Pt3Al (space group P4/mbm), Ru substituting for Al, 1 in 8 by MVS (remark: doubtful: the run may have ended in a false, metastable or unconverged electronic or spin state) -> N(E) within ~0.4 eV of EF 0.751 states/eV per atom, degree of spin polarisation around EF -1.02 %, net magnetic moment of the simulation cell (spin only) 0.589 μB, max. atomic spin moment ms 0.049 μB
monoclinic BaPtP2 (barium platinum phosphide) (space group P2/m, #10), neutral Vac_Ba defect, 32-site supercell by HSE06 -> N(E) within ~0.4 eV of EF 0.208 states/eV per atom
trigonal Ba-Sr-In compound Ba3Sr2In4 (space group P-3m1, #164), Hf_Sr defect, on 1 of 8 sublattice sites by SG4 -> N(E) within ~0.4 eV of EF 0.771 states/eV per atom
RhAg3Zn4 (space group P4/mmm), neutral Zn-on-Ag antisite (14-fold site), 32-atom cell by mBEEF -> N(E) within ~0.4 eV of EF 0.249 states/eV per atom
tetragonal Ti-Pd compound Ti3Pd5 (space group P4/mmm, #123) by LDA -> N(E) within ~0.4 eV of EF 0.759 states/eV per atom
Sr2Au3Al4Sb (space group P-4m2), In substituting for Au (4-fold site), 1 in 12 by HISS -> N(E) within ~0.4 eV of EF 0.330 states/eV per atom
tetragonal Ti-Pt-Zn-Ga compound Ti2Pt12ZnGa (space group I4/mmm, #139) by WC -> N(E) within ~0.4 eV of EF 0.550 states/eV per atom
tetragonal CaZn2AlSi (calcium zinc aluminum silicide) (space group I-4m2, #119), neutral Vac_Ca defect, 25-site supercell by HSE06 -> N(E) within ~0.4 eV of EF 0.224 states/eV per atom
cubic CaPtGe (calcium platinum germanide) (space group P213, #198) by r²SCAN -> N(E) within ~0.4 eV of EF 0.279 states/eV per atom
trigonal TaMoSi2C4 (space group P3m1, #156), Cr_Ta defect, on 1 of 4 sublattice sites by HSE06 -> N(E) within ~0.4 eV of EF 0.187 states/eV per atom, degree of spin polarisation around EF 5.31 %, net magnetic moment of the simulation cell (spin only) 0.960 μB, max. atomic spin moment ms 1.787 μB
rhombohedral Sr-Ag-Zn compound SrAg2Zn (space group R3m, #160), neutral Ag_i defect, 32-site supercell by PBEsol -> N(E) within ~0.4 eV of EF 0.429 states/eV per atom
L12 Fe3Pt (space group Pm-3m, #221), Sn_Fe defect, on 1 of 24 sublattice sites by HISS (remark: doubtful: the cell isn't fully relaxed) -> N(E) within ~0.4 eV of EF 0.307 states/eV per atom, degree of spin polarisation around EF -25.89 %, net magnetic moment of the simulation cell (spin only) 75.46 μB, max. atomic spin moment ms 3.412 μB
Hf4ZrS8Te2 (space group P3m1) by rev-vdW-DF2 -> N(E) within ~0.4 eV of EF 0.233 states/eV per atom
tetragonal VW4O12 (vanadium tungsten oxide) (space group I4/mmm, #139), neutral interstitial vanadium, 34-site supercell by r2SCAN+D3(BJ) -> N(E) within ~0.4 eV of EF 0.308 states/eV per atom, degree of spin polarisation around EF 26.91 %, net magnetic moment of the simulation cell (spin only) 8.25 μB, max. atomic spin moment ms 2.362 μB
tetragonal Sr-Au-Zn-Sn compound Sr2Au3Zn4Sn (space group P-4m2, #115), Ba_Sr defect, 25% Ba doping by TM -> N(E) within ~0.4 eV of EF 0.467 states/eV per atom
beta-Ti3Au (space group Pm-3n, #223), Nb_Au defect, on 1 of 8 sublattice sites by HSE06 -> N(E) within ~0.4 eV of EF 0.797 states/eV per atom
tetragonal Ag-Ga-Sn compound AgGa6Sn (space group P4/mmm, #123) by AM05 -> N(E) within ~0.4 eV of EF 0.398 states/eV per atom
hexagonal V-Rh compound VRh3 (space group P63/mmc, #194), neutral Rh_V defect, 24-site supercell by HSE06 -> N(E) within ~0.4 eV of EF 0.650 states/eV per atom
trigonal Ta5NbC6 (tantalum niobium carbide) (space group P-3m1, #164) by HSEsol -> N(E) within ~0.4 eV of EF 0.244 states/eV per atom
rhombohedral Sc6NbO12 (scandium niobium oxide) (space group R-3, #148), neutral Vac_Sc defect, 38-site supercell by WC -> N(E) within ~0.4 eV of EF 0.315 states/eV per atom
cubic Pt-Pd-Au-Bi compound PtPdAuBi (space group F-43m, #216), Mg_Bi defect, on 1 of 8 sublattice sites by MS-B86bl -> N(E) within ~0.4 eV of EF 0.444 states/eV per atom
orthorhombic Au-Ag compound Au3Ag (space group Cmmm, #65), Cu_Ag defect, on 1 of 8 sublattice sites by PBEsol -> N(E) within ~0.4 eV of EF 0.273 states/eV per atom
rhombohedral Co-Ni-Sn compound CoNi2Sn4 (space group R-3m, #166), Al_Ni defect, 25% Al doping by WC -> N(E) within ~0.4 eV of EF 0.558 states/eV per atom
Ru4Rh (space group P-3m1) by revTPSS -> N(E) within ~0.4 eV of EF 0.924 states/eV per atom
infinite-layer LaNiO2 by BEEF-vdW -> N(E) within ~0.4 eV of EF 0.283 states/eV per atom, degree of spin polarisation around EF -19.58 %, max. atomic spin moment ms 0.545 μB
orthorhombic Ta-Mn-Fe-Ir compound Ta6MnFeIr8 (space group Immm, #71) by PBEsol -> N(E) within ~0.4 eV of EF 0.668 states/eV per atom, degree of spin polarisation around EF -0.92 %, max. atomic spin moment ms 1.437 μB, energy relative to the composition-weighted average of Ta3MnIr4 and Ta3FeIr4 in their Cmmm forms -1.133 meV/atom
tetragonal Ti-Cr-Ru compound Ti3CrRu4 (space group P4/mmm, #123), neutral Vac_Cr defect, 32-site supercell by r²SCAN -> N(E) within ~0.4 eV of EF 0.488 states/eV per atom, degree of spin polarisation around EF 37.77 %, max. atomic spin moment ms 2.427 μB
monoclinic Cu6As2PS7 (space group Cc, #9), pair in the middle configuration by WC -> N(E) within ~0.4 eV of EF 0.333 states/eV per atom
monoclinic Sr-Au-Ag compound Sr3Au9Ag2 (space group C2/m, #12) by r²SCAN -> N(E) within ~0.4 eV of EF 0.263 states/eV per atom
rhombohedral Mg-La-Pd-In compound MgLaPd4In2 (space group R-3m, #166), Pb_Mg defect, on 1 of 4 sublattice sites by SCAN+rVV10 -> N(E) within ~0.4 eV of EF 0.461 states/eV per atom
tetragonal UCoAs2 (uranium cobalt arsenide) (space group P4/nmm, #129) by BEEF-vdW -> N(E) within ~0.4 eV of EF 1.381 states/eV per atom, degree of spin polarisation around EF 55.67 %, max. atomic spin moment ms 1.477 μB
tetragonal Cr-Pt compound CrPt (space group P4/mmm, #123) by PBEsol -> N(E) within ~0.4 eV of EF 1.170 states/eV per atom, degree of spin polarisation around EF 24.26 %, max. atomic spin moment ms 0.731 μB [lab value: CrPt (CuAuI type, P4/mmm): ordered moment 2.24 μB (for Cr, 300 K, atomically ordered)]